| formula | symmetry | method | remark | energy of mixing from Li2S and Li2Te in the Fm-3m structure [meV/atom] |
|---|---|---|---|---|
| ordered Li<sub>2</sub>Te<sub>0.25</sub>S<sub>0.75</sub> | Pm-3m | DFT-LDA | doubtful: it includes the strain energy of another functional's geometry | 36.16 |